Simulation summary

formula & symmetry & theory & electron occupation of the 6d subshell per plutonium atom & VBM-referenced center of mass of the occupied Pu 6d partial DOS [eV] & electron occupation of the 5f subshell per plutonium atom & VBM-referenced center of mass of the occupied Pu 5f partial DOS [eV] & electron occupation of the 2p subshell per nitrogen atom & VBM-referenced center of mass of the occupied N 2p partial DOS [eV] \\
\hline
PuO2(NO3) & Imm2 & r²SCAN+rVV10 & 1.3 & -4.57 & 5.2 & -1.19 & 1.8 & -10.32 \\